Simulation summary

Crystal & Space group & Theory & Remark & Alloy formation enthalpy from the Cm parent compounds HfSn₂S₂Se₄ and HfSn₂S₂Te₄ [meV atom⁻¹] \\
\hline
HfSn2S2Te2Se2 & Cm & r2SCAN+D3(BJ) & doubtful: it includes the strain energy of another functional's geometry & -8.299 \\